r²SCAN+SOC run on Ta7PbW8 (Amm2), middle pair (remark: doubtful: it includes the strain energy of another functional's geometry) finished: interaction energy of the pair (negative for attraction) = -0.034 eV
HSE06 hybrid DFT run on TaNbW2 (F-43m), Pb substituting for Nb, 1 in 8 (remark: doubtful) finished: substitution energy = 2.26 eV
r²SCAN+SOC run on tetragonal MgLa₂Sn₉ (P4/mmm), neutral vacant Sn site (site 2 of 4), supercell of 24 atoms finished: density of states within about 0.4 eV of the Fermi level = 0.507 states/eV per atom
PET-MAD-S 1.6 (machine-learned potential) run on tetragonal MgLaZn₂In (I-4m2) finished: elastic constant C44 = 38.22 GPa, Poisson's ratio (Hill average) = 0.310, longitudinal speed of sound in a polycrystal = 4.017 km/s, transverse speed of sound in a polycrystal = 2.108 km/s, elastic Debye temperature = 250.7 K
GAM run on tetragonal Zr₄PtSi (P4/mcc), neutral Pt on the Zr site, 24-atom cell, μ_i = μ_i(pure element) (remark: doubtful: it includes the strain energy of another functional's geometry) finished: formation energy = 0.01 eV
r2SCAN meta-GGA run on tetragonal Y₂Pd₂Al (P4/mbm) finished: volume = 21.1 Å³ per atom
optPBE-vdW run on Al6PAs5 (C2), neutral Al vacancy (site 1 of 3), 48-atom cell (remark: doubtful: the moment doesn't fit the electron count, so bands are partly filled on this k-mesh) finished: net spin moment of the cell = 1.668 μB, largest spin moment on one atom = 0.207 μB
HSE06 hybrid DFT run on rhombohedral Mg₄Cd₈Zn₄PTe₁₅ (R3m) finished: calculated widest gap near the Fermi level = 1.813 eV, calculated gap between filled and empty levels = 0.000 eV
r2SCAN meta-GGA run on Ag8In (I4/mmm), (100) surface, 4.3 Å film (remark: doubtful) finished: work function = 4.16 eV
GGA-PBEsol run on monoclinic CuHgO₂ (C2/m), (010)-oriented surface, 6.0 Å slab finished: electron affinity = 4.85 eV
r2SCAN meta-GGA run on trigonal Fe₂Si (diiron silicide) (P-3m1), (11-20)-oriented surface, 7.8 Å slab finished: calculated band gap = 0.00 eV
DFT-LDA run on L21 MgNi₂Sb, substitutional Ge on the Sb site, 1-in-8 replacement (remark: doubtful: it includes the strain energy of another functional's geometry) finished: substitution energy = -0.24 eV
GGA-PBEsol run on orthorhombic NbMoCo₆ (Pmm2), substitutional Fe on the Mo site, 1-in-4 replacement finished: substitution energy = 0.93 eV
GGA-PBEsol run on trigonal Pt₇Zn₂ (P-31m) finished: elastic Debye temperature = 281.1 K
PET-OMat-S (machine-learned potential) run on tetragonal LaCu₂Zn₂ (I4/mmm), neutral Zn on the La site, 25-atom cell, μ_i = μ_i(pure element) finished: formation energy = 2.29 eV
PBEsol+SOC run on ZrIrAs (P31m), neutral As vacancy (next to 3 Ir and 6 Zr), 27-atom cell finished: density of states within about 0.4 eV of the Fermi level = 0.592 states/eV per atom
DFT-LDA run on orthorhombic AlAsO₄ (aluminium arsenate) (Cmmm) (remark: doubtful: it includes the strain energy of another functional's geometry) finished: formation energy = -2.42 eV per atom [experimental value: AlAsO4 (P3121): formation enthalpy = -1431.1 kJ/mol (298.15 K)]
r2SCAN meta-GGA run on Y3Co2Sn3 (C2/m), (010) surface, 6.5 Å film finished: surface energy = 1.53 J/m²
GGA-PBEsol run on trigonal Ba₃Fe₃Si₂TaO₁₄ (P321), neutral vacant Ba site, 46-atom cell, μ_i = μ_i(pure element) (remark: not the ground state; doubtful: the cell isn't fully relaxed) finished: formation energy = 7.78 eV
r²SCAN+D4 run on orthorhombic GaAl₆P₃As₄ (Imm2), neutral Ga on the As site (site 4 of 4), supercell of 28 atoms (remark: doubtful: the moment doesn't fit the electron count, so bands are partly filled on this k-mesh) finished: net spin moment of the cell = 1 μB, largest spin moment on one atom = 0.190 μB
r²SCAN+D4 run on rhombohedral CdAlSbSe (R3m) finished: hole mass (harmonic mean over directions) = 0.216 m_e
v2-sregTM run on RuPdGa₂, (110) surface slab, slab thickness of about 9 Å finished: density of states within about 0.2 eV of the Fermi level = 0.460 states/eV per atom
HSE06 hybrid DFT run on ScInAlN3 (P2/m) finished: calculated widest gap near the Fermi level = 2.397 eV, calculated gap between filled and empty levels = 2.397 eV
r²SCAN+D4 run on monoclinic Al₂Ga₃NP₄ (C2) (remark: doubtful: it includes the strain energy of another functional's geometry) finished: formation energy = -0.64 eV per atom